elementary step IrCl(CO)* + * → IrCl* + CO* on Ir(111) by rev-vdW-DF2 → stretched Ir-C bond length in the TS geometry (bond breaking) 2.63 Å, TS imaginary mode frequency with a frozen slab (absolute value) 83 cm^-1, Bader charge on the adsorbate in the transition state (net) -0.23 e, ΔE_ZPE‡ for the forward reaction -0.01 eV